## gaseous ZnEt2, name: diethylzinc (DEZ)
binary-encounter-Bethe (BEB) theory on G0W0 levels//ωB97X-D3(BJ) results
remark: not checked against measurements
total electron impact ionisation cross-section at 10 eV: 0.204 Å²
total electron impact ionisation cross-section at 12 eV: 0.695 Å²
total electron impact ionisation cross-section at 15 eV: 2.34 Å²
total electron impact ionisation cross-section at 20 eV: 5.75 Å²
total electron impact ionisation cross-section at 30 eV: 10.7 Å²
total electron impact ionisation cross-section at 50 eV: 14.7 Å²

## Ni (nickel) in Fm-3m, unsupported 0.49-nm-thick nanosheet with (110) faces, made, thickness of 4 atomic planes
RPBE on rescaled PBEsol geometries results
maximum atomic magnetic moment: 0.77 μ_B
minimum local magnetic moment (negative if antiparallel to the largest): 0.68 μ_B
net total of the atom-resolved magnetic moments (4-atom cell): 2.90 μ_B

## reaction Ir(MeCp)(cod)* → Ir(MeCp)* + cod* on Ir(211), cod: 1,5-cyclooctadiene
optB88-vdW//rev-vdW-DF2 results
remark: the same calculation in rev-vdW-DF2 missed its lab check; an adsorbate's ring lies on the surface, and has nearly left its metal; DFT didn't follow the whole path; an earlier saddle may be higher
barrier height from the adsorbed reactant to the transition state: 0.82 eV

## an extra Li atom in amorphous Ni60Nb40, relaxed from the largest voids, mean over sites
RPBE on r2SCAN geometries results
remark: not checked against measurements; a learned potential made the glass; some hops don't start from their lowest state
saddle-point energy of the lowest-barrier hop relative to bulk Li: 1.82 eV

## homogeneous gas-phase protolytic reaction between Nb(CH3O)5 and N2H4 producing Nb(NH2NH)(CH3O)4 and CH3OH
ωB97X-D3(BJ) results
activation entropy at 298 K and 1 bar relative to the separated reactants on the singlet surface: -185.2 J/(mol K)
ΔZPE‡ (singlet, relative to separated reactants): -4.0 kJ mol⁻¹

## baddeleyite-type hafnium oxide, Ti-N pair (Ti_Hf–N_i), charge +2, spin 1/2, about C1 symmetry, nucleus: Hf with 7 O at 2.03 to 2.29 Å and 1 N at 2.93 Å, 2.93 Å from the atom with the most spin
r2SCAN on HSE06 geometries results
remark: the isotropic part lacks core polarization
isotropic hyperfine coupling constant of ¹⁷⁷Hf: 21.0 MHz
axial part (A∥ − A_iso)/2 of the ¹⁷⁷Hf hyperfine tensor: 1.42 MHz

## hydroxylated (0001) slab of hexagonal La2O3 bearing 10.0 OH per square nanometer of surface, reaction O-H* + O-Zr(NMe2)3* → (O)2Zr(NMe2)2* + HNMe2 (later ligand exchange; following O-H* + Zr(NMe2)4 → O-Zr(NMe2)3* + HNMe2; the grafted Zr is bonded to one O and two OH of the surface), 1.20 nm² slab cell
HSE06-D3(BJ)//r2SCAN+rVV10 results
remark: r2SCAN+rVV10 missed its lab check on barriers
barrier height: 0.24 eV
reverse activation energy from the adsorbed products: 0.69 eV
energetic span of the reaction path, desorption included (largest rise from any state to a later one): 0.66 eV

## amorphous HfOF2, reaction Hf* + 4 F* + PMe3(g) → Hf vacancy + HfF4(PMe3)(g) at a top Hf atom (originally bonded to 6 F), 1.39 nm² cell
HSE06-D3(BJ)//r2SCAN+rVV10 results
remark: not checked against measurements; one site of one small amorphous model
energy change of the overall reaction per etched atom: 1.57 eV

## Rh(CH2CHCH2)(CO) adsorbed on Al/Rh-terminated RhAl(110) precovered with 4.0 Al(CH3) per nm², 1.01 nm² cell
RPBE//rev-vdW-DF2 results
remark: the same calculation in rev-vdW-DF2 missed its lab check on clean surfaces
reaction energy to form it from solid rhodium and gaseous CH4, H2O and H2: 4.91 eV
E_ads − E_ads(clean surface), positive if weaker: 0.38 eV

## N on C's site near the interface of SiO2 on the polar faces of 4H-SiC, 3.9 Å into the 4H-SiC from interface 1, the Si face, (0001), of 4H-SiC against SiO2, at a site bonded to 4 Si
HSE06 hybrid DFT results
remark: one site in one model
net magnetic moment (spin only) in charge state -1: 0.00 μ_B
d_min of the N atom (bond to Si, q = -1): 1.791 Å
IAO-based partial atomic charge on N at total charge -1: -1.04 e

## Ru(0001) (clean), gain peak (mostly the umbrella of CH3 bonded to C) in the infrared difference spectrum (after less before, reacting groups only, field normal to the surface, 20 cm-1 line width) of the step Cu(acac)2 → Cu(acac)* + acac*, lateral cell size 1.0 nm²
r2SCAN+rVV10 results
remark: not checked against measurements; the product may have lower forms
IR intensity gained per cell (single-line equivalent at equal height): 10 km/mol

## reaction Rh(MeCp)(chd)* → Rh(MeCp)* + chd* on Rh(211) precovered with 1.7 (MeCp) per nm², 1.78 nm² cell, chd: 1,3-cyclohexadiene
rev-vdW-DF2 results
remark: this method missed its lab check on clean surfaces' barriers; an adsorbed state may be short-lived; the layer has a lower arrangement that the search missed; DFT didn't follow the whole path
barrier height from the adsorbed reactant to the transition state: 1.55 eV